| Compound | Space group | Functional | Remark | Magnetic moment [μ_B/atom] |
|---|---|---|---|---|
| K2LiFe3Se4 | C2/c | DFT-r2SCAN | - | 0.00 |
| wolframite-type MgWO4 | P2/c | DFT-HSE06 | - | 0.00 |
| Cs2MgMn2Te4 | P42/nnm | r2SCAN+rVV10 | - | 0.00 |
| Ti3Mo | Fm-3m | DFT-r2SCAN | - | 0.67 |
| Li2HfI6 | P312 | r2SCAN+rVV10 | - | 0.00 |
| CeMgN2 | R-3m | DFT-r2SCAN | - | 0.00 |
| Ba3Lu2O5Se | P4/mmm | DFT-HSE06 | - | 0.00 |
| Co5Fe4Ge3O16 | P-4m2 | DFT-r2SCAN | the magnetic order is undecided | 0.96 |
| La2Lu4O9 | C2/m | DFT-r2SCAN | - | 0.00 |
| Tl3MnI5 | I4/mcm | r2SCAN+U | - | 0.00 |
| LiAuO2 | I4122 | DFT-PBE | - | 0.00 |
| ZnPdO3 | R3c | vdW-DF-cx | - | 0.00 |